Calculations on ring opening of adsorbed cyclo[CCCHCHCH] to CCHCHCHC* on Mo(110) with r²SCAN+rVV10//rev-vdW-DF2 (remark: not checked against measurements) yield an energy of reaction with all species adsorbed separately of -0.46 eV. With ωB97M-V/C-PCM//B3LYP-D4, we obtain for the aqueous reaction Si(OH)<sub>2</sub>NH(SiH<sub>2</sub>NH)<sub>3</sub> (ring cluster model of silicon nitride) + HF<sub>2</sub>⁻ with Si–N cleavage at Si(OH)<sub>2</sub>-NH (3 additional explicit water molecules, 1 M etchant, associative mechanism) (remark: this method missed its lab check; in ωB97M-V/SMD it lies below a neighboring minimum, so is no barrier from that side) a Gibbs energy ΔG of the Si–N bond-breaking transition state TS3 at 25 °C referenced to infinitely separated reactants of 22.3 kJ/mol. Calculations on the reaction Hf(OtBu)4 → C16H35HfO4* + H* (by C-H scission; Hf(OtBu)4 = tetrakis(tert-butoxo)hafnium) at a full inhibitor layer of aniline (bound by aniline → C6H6N* + ½ H2; 5.4 per nm²), less one molecule per cell, on bare Cu(111) (1.48 nm² cell) with r²SCAN+rVV10 yield a transition-state C–H distance (reacting atoms) of 1.88 Å, a transition-state H–Cu distance (reacting atoms) of 1.81 Å and a transition-state C–Cu distance (reacting atoms) of 2.18 Å. With harmonic transition-state theory on rev-vdW-DF2, we obtain for the reaction RuF5* + Al* → RuF4* + AlF* on the Ru(0001) surface (remark: this method missed its lab check on barriers; further bonds break past the saddle) a log₁₀(k<sub>1</sub>/s⁻¹), forward step, per site with θ = 1 for each adsorbed reactant, T = 200 °C of 11.7, a log₁₀(k<sub>1</sub>/s⁻¹), forward step, per site with θ = 1 for each adsorbed reactant, T = 300 °C of 11.8, a log₁₀(k<sub>1</sub>/s⁻¹), forward step, per site with θ = 1 for each adsorbed reactant, T = 400 °C of 12.0 and a log10(k<sub>rev</sub>/s⁻¹) at 300 °C, per site at unit coverages of -6.8.